crystal; symmetry; functional; excess enthalpy over a mechanical mixture of Fm-3m BaTe and Fm-3m BaSe [meV atom⁻¹]
Ba4Te3Se; Pm-3m; PBE+D4; 48.70